DFT results

| Crystal | System | Method | Length of the newly formed Si–O bond in the product [Å] |
|---|---|---|---|
| hydroxylated monoclinic HfO2(-111), with 2.3 terminal OH and 2.3 bridging OH per nm² | reaction O-H* + SiMeCl3 → O-SiMeCl2* + HCl (first ligand exchange), lateral cell size 1.31 nm² | r2SCAN+rVV10 | 1.58 |